Computed values

RuH(PF3)4* ⟶ RuH(PF3)3* + PF3* dissociation on the mixed Ru/Si-terminated (110) facet of RuSi (CsCl type) | harmonic transition-state theory on optB88-vdW//rev-vdW-DF2 (remark: the same calculation in rev-vdW-DF2 missed its lab check on barriers; no saddle was found on the path) | log10 kf(200 °C) in s⁻¹ 11.5 | log10 kf(300 °C) in s⁻¹ 11.9 | log10 kf(400 °C) in s⁻¹ 12.2 | log10 kb (s⁻¹ per site, unit coverages) at 300 °C -7.9
rutile TiO2 with 2 Ga_Ti and 1 V_O per 8-f.u. cell, lowest arrangement found, (001) film at +2% biaxial strain, space group P1, the ideal rutile cell's axes a ≤ b, single domain at 0 K and fixed strain | DFT (PBEsol) (remark: the same calculation in r2SCAN+rVV10 missed its lab check; the cell is polar, so this may be a frozen ferroelectric's response; undoped rutile TiO2 comes out much too soft) | Tr(ε_static)/3 87.3 | static relative permittivity along the film normal 55.0 | a-axis static dielectric constant 78.3 | total (electronic + ionic) dielectric constant along b 128 | static εr along c 55.1
hexagonal PRuTi (space group #189), r2SCAN structure | LAK + Boltzmann transport with a constant mean free path (remark: not checked against measurements) | relative resistivity change in a transverse magnetic field (orbital effect, averaged over three axes, B times mean free path of 100 T nm) 2.2 % | relative resistivity change in a transverse magnetic field (orbital effect, averaged over three axes, B times mean free path of 1000 T nm) 52 % | orbital contribution to the longitudinal magnetoresistance at Bλ = 100 T nm, averaged over x, y and z 1.0 % | orbital contribution to the longitudinal magnetoresistance at Bλ = 1000 T nm, averaged over x, y and z 23 %
HNMe2 adsorbed on Mo(110), with half a layer of O in threefold hollows (2×1), coverage 0.89 per nm², intact | rev-vdW-DF2 | closest bonding distance of adsorbate N to surface Mo 2.38 Å
interstitial H near the interface of nitrided SiO2 on 4H-SiC(11-20), 5.3 Å into the 4H-SiC from interface 2, bonded to 1 C + 1 Si at charge +1, bonded to 4 Si at charge -1 | hybrid DFT (HSE06) (remark: one site in one model; a metastable level; its depth differs with its charge; this method missed its lab check; includes rebonding) | vertical (0 → -1) level relative to the valence band maximum of 4H-SiC 2.05 eV | reorganization energy in the final charge state, q = 0 → -1 0.82 eV | vertical (-1 → 0) level relative to the valence band maximum of 4H-SiC 0.57 eV | reorganization energy in the final charge state, q = -1 → 0 0.66 eV | mass-weighted distortion ΔQ (0/-1) 4.1 amu^½ Å
carbon-doped oxide (SiCOH) with two CH3 for every three Si (amorphous Si27C18O45H54 model), reaction Si-CH3 + CH3OH → Si-OCH3 + CH4 of one molecule with one Si-CH3 bond, at one 1.83 Å bond picked for a low transition state, with the attacked Si bonded to 3 O and 1 C, and the leaving C to 3 H and 1 Si at angles of 111°, 111° and 111° to the bond | transition-state theory on r²SCAN+rVV10 (remark: not checked against measurements; the glass is a bond-switching model; no tunnelling or back reaction) | log10(A/s⁻¹) at 900 °C (ZPE term included in A) 12.0
TiN(111), with a full layer of O in the places of the next N, after adsorbing 12.9 Cl per nm², reaction HCl(g) → Cl(surface) + 1/2 H2(g), 0.93 nm² cell | RPBE//r²SCAN+rVV10 (remark: not checked against measurements; a rebuilt layer, which a real surface needn't reach) | mean energy change of the reaction on going from zero to this coverage -0.18 eV
amorphous InGaZnO4 of low density (5.53 g/cm³), O atom (bonded to 1 Ga and 2 Zn; 3.32 Å from the defect) at interstitial H (charge +1; as a hydroxyl; nearest metals Zn at 2.3 Å, Ga at 2.5 Å, In at 2.6 Å, Zn at 2.8 Å and In at 2.9 Å) | HSE06 on r²SCAN geometries (remark: such values missed their lab check; a learned potential made the glass) | ¹⁷O C_Q 4.98 MHz
Ru(0001) bearing 8.9 terrace O per nm², etch step *RuO + *O → RuO2(g) (the Ru is an adatom, and takes O from the terrace), 1.01 nm² cell | rev-vdW-DF2//r²SCAN+rVV10 (remark: not checked against measurements; a structure isn't fully relaxed; its electronic state is in doubt; the open-shell product is less sure) | reaction energy including product desorption 3.65 eV | product desorption energy 3.95 eV | E_des (from the most stable adsorbed form found) 4.16 eV
β-Si3N4(0001) with NH2 and NH coverages of 6.0 and 6.0 nm⁻², etch step (*N)2(*NH)Si(CF3) + HF(g) → (*N)2SiF(CF3) + *NH2 (HF breaking the Si-N back bond (to *NH)), 1.50 nm² cell | HSE06-D3(BJ)//r²SCAN+rVV10 with a ωB97M-V cluster correction (remark: not checked against measurements) | ΔE_ads prior to reaction (< 0 when bound) -0.63 eV | E(product) − E(separated reactants) 1.32 eV
gas-phase DEA reaction SiHBrI2 + e⁻ → SiHBrI + I⁻ | ωB97M-V//ωB97X-D3(BJ) (remark: not checked against measurements) | thermodynamic threshold (T = 0 K) 0.06 eV
diamond cubic Si (space group Fd-3m), Zn on Si's site next to interstitial F, charge 0, Cs symmetry, local vibrational mode: the only one, mainly a stretch of Si-F | DFT (r2SCAN) | harmonic vibrational wavenumber 763 1/cm | harmonic vibrational frequency (64-site supercell, single k-point) 751 1/cm | ω_harm (²⁸Si → ³⁰Si at one Si 1.64 Å from defect F) 754 1/cm
a-HfO2/a-In2O3 stack, Hf atom (bonded to 5 O at 1.97 to 2.46 Å and 1 N at 2.05 Å; bonded to the added N; 0.9 Å into the amorphous HfO2 from the interface) at an O vacancy with added NH (charge +4; 1.3 Å into the amorphous In2O3 from the interface) in a stack | r²SCAN ΔSCF on HSE06 geometries (remark: atoms' shifts narrowly missed their lab check; one small model of the interface; includes a wider rearrangement of the stack; atoms move off their sites; the passivant doesn't stay bonded at the defect; the frozen core made Hf's shifts 21% too large in test molecules) | Hf 4f XPS peak shift toward higher binding energy from the average position inside the amorphous HfO2 before the defect is introduced 0.30 eV
one Al adatom on free-standing monolayer 1H-MoS2 with three vacant S columns around one ring | RPBE on r²SCAN+rVV10 geometries (remark: the same calculation in r2SCAN+rVV10 missed its lab check) | maximum binding energy over all sites, relative to the free atom (positive = bound) 3.39 eV | energy at the penetration transition state, referenced to the free atom -2.11 eV | energy of the most strongly bound site measured from the adatom state on the pristine sheet -2.40 eV | saddle-point energy for permeation through the sheet, relative to an adatom on the pristine sheet -1.12 eV
gaseous Rh(PMe3), name: (trimethylphosphine)rhodium | ωB97M-V//ωB97X-D3(BJ) | spin degeneracy of the electronic ground state 2
(110) face of copper with one silver atom incorporated substitutionally in its first atomic layer | r²SCAN+rVV10 on rescaled rev-vdW-DF2 geometries (remark: the same calculation in rev-vdW-DF2 missed its lab check on pure metals) | ΔE_sub (Ag from Ag(s), Cu to Cu(s)) -0.19 eV | segregation energy relative to the equivalent site 3.7 Å below the surface (negative if this site is favored) -0.70 eV
the first transition state in the aqueous cleavage of the Si-N bond of Si(NH2)2F-NHSiH3 (a cluster model of silicon nitride) by HF, 4 further explicit waters, etchant at 1 mol/L, associative path; at this point: Si-F forms | ωB97M-V/SMD//B3LYP-D4 | Wiberg index of the scissile Si–N bond to the leaving group 0.83 | net atomic charge of the silicon centre from intrinsic atomic orbitals 1.89 e | charge of the departing N atom in the intrinsic atomic orbital basis -1.20 e | Wiberg index of the developing Si···F bond 0.07
Langmuir–Hinshelwood step N(CH3)2* + H2O* → HN(CH3)2* + OH* on W(110) | RPBE//rev-vdW-DF2 | activation energy relative to the separately adsorbed reactants 0.35 eV
amorphous Ta2O5 with 4.7×10¹⁴ OH/cm², reaction [C4H9O3P]H* + Hf(NMe2)4 → [C4H9O3P]Hf(NMe2)3* + HNMe2 (Hf(NMe2)4 = tetrakis(dimethylamido)hafnium) at a full inhibitor layer of butylphosphonic acid (bound by BuPO3H2 + OH* → PC4H10O3* + H2O; 4.7 per nm²), 1.27 nm² cell, gas at 10 Pa | transition-state theory on ωB97M-V//r²SCAN+rVV10 (remark: not checked against measurements; an unconfirmed saddle; one patch of a glass that a learned potential made; the slab has a lower form; with estimated vibrations) | kB T² d ln k/dT for the reaction from the adsorbed state at 250 °C 0.94 eV | decadic logarithm of the rate coefficient in s⁻¹ for reaction out of the adsorbed state at 250 °C 1.8 | log10 of the reverse rate constant in s⁻¹ at 250 °C 10.7 | log10 of the reactive sticking coefficient at 250 °C -10.4
initially bare Ir(111), after adsorbing 1.3 F per nm², 0.76 nm² cell | r²SCAN+rVV10 (remark: from a provisional projection) | arithmetic mean of the F-Ir ICOHP over added F atoms bonded to 1 Ir -3.75 eV | mean fluorine–iridium bond order (ICOBI) for added fluorine bound to 1 Ir 0.44
Ru6/Ag(111), unreacted with the surface | RPBE (remark: the same calculation in r2SCAN+rVV10 missed its lab check) | energy of the heaped or upright form less the flat-lying form -1.01 eV
CH3N(CH3)CH2CHN(CH3)CH3 adsorbed on Ni/Si-terminated NiSi(010) (axes b < a < c) | optB88-vdW//rev-vdW-DF2 (remark: the same calculation in rev-vdW-DF2 missed its lab check) | formation energy referenced to gas-phase CH4, NH3 and H2 3.84 eV
zb-AlN:Zn,Zr with Zn on 25% and Zr on 25% of cation sites, stress-free, one quasi-random Al24Zn12Zr12N48 cell | r²SCAN+rVV10 | mean Bader net atomic charge on aluminum 2.48 e | mean Bader net atomic charge on zirconium 2.26 e | mean Bader net atomic charge on zinc 1.06 e | mean Bader net atomic charge on nitrogen -2.07 e
cubic C (space group #227), interstitial O (O_{i}), in the lowest form on its migration path | DFT (PBEsol) (remark: the same calculation in r2SCAN missed its lab check) | Ω_rel at q = 0 9.7 Å3